Calculated properties

Na4Tl3CoO8 [R-3m] by r²SCAN -> calculated band-gap energy 1.09 eV
bismuth oxide (Bi2O3) [P6_3mc] by r²SCAN -> me* (∥ ab) 0.41 m_0, electron effective mass me* along the c direction 0.52 m_0